Crystal  System  Theory  Remark  Activation free energy at 25 °C (largest rise from the reactants or any earlier minimum) [kJ mol⁻¹]  per-bond log10 TST rate (rate in s⁻¹) for 1 M etchant at T = 25 °C
aqueous reaction Si(NH2)2(OH)-NHSiH3 + F⁻ (Si–N cleavage, SiN_x cluster model)  plus 4 explicit H2O, etchant conc. 1 M, proceeding associatively  ωB97M-V/C-PCM//B3LYP-D4  this method missed its lab check; ωB97M-V's Si-N barriers are far below those from measured etch rates  66.9  1.1
the aqueous cleavage of the Si-N bond of SiF3-N(SiH3)2 (a cluster model of silicon nitride) by OH⁻  4 further explicit waters, etchant at 1 mol/L, associative path  ωB97M-V/SMD//B3LYP-D4  this method missed its lab check; ωB97M-V's Si-N barriers are far below those from measured etch rates  81.9  -1.6